Sc2Ru3Sn intermetallic [Cmmm] by r²SCAN => heat of formation -0.53 eV per atom